crystal & case & method & remark & result \\
\hline
amorphous InGaZnO4 (cooled at 270 K/ps) & O atom (bonded to 1 Ga and 2 Zn; to 1 In, 1 Ga and 2 Zn without the defect; 2.60 Å from the defect) at an O vacancy holding one H (charge +1; as H on metal; the missing O was bonded to 1 In, 1 Ga and 2 Zn; nearest metals Ga at 1.9 Å, Zn at 2.4 Å, Zn at 2.5 Å, In at 2.8 Å and Ga at 3.3 Å) & DFT-r2SCAN & such values missed their lab check; a learned potential made the glass & ¹⁷O quadrupolar coupling constant C_Q 2.63 MHz; quadrupole asymmetry parameter η 0.54 \\
a-InGaZnO (In:Ga:Zn = 4:1:1) & O atom (bonded to 4 In; 2.97 Å from the defect) at an O vacancy (charge 0; the missing O was bonded to 3 In and 1 Zn; nearest metals Zn at 1.9 Å, In at 2.0 Å, In at 2.1 Å, In at 2.3 Å and In at 3.7 Å) & HSE06 on r²SCAN geometries & such values missed their lab check; a learned potential made the glass; it may ionize in a larger cell & ¹⁷O quadrupolar coupling constant C_Q 1.98 MHz \\
amorphous In2O3 & O atom (bonded to 4 In; 2.90 Å from the defect) at an O vacancy (charge +2; the missing O was bonded to 3 In; nearest metals In at 2.4 Å, In at 2.6 Å, In at 2.8 Å, In at 3.8 Å and In at 3.9 Å) & HSE06 on r²SCAN geometries & such values missed their lab check; a learned potential made the glass; the sign means little, as η is near 1 & ¹⁷O quadrupolar coupling constant C_Q 3.27 MHz \\
a-InGaZnO (In:Ga:Zn = 3:1:2) & O atom (bonded to 2 In and 2 Zn; 2.85 Å from the defect) at interstitial H (charge -1; as H on metal; nearest metals Zn at 1.7 Å, In at 1.9 Å, In at 2.8 Å, Zn at 3.0 Å and Zn at 3.2 Å) & DFT-r2SCAN & such values missed their lab check; a learned potential made the glass; usually not the lowest form at this charge; includes a lasting rearrangement of the glass & ¹⁷O quadrupolar coupling constant C_Q 4.38 MHz; quadrupole asymmetry parameter η 0.34 \\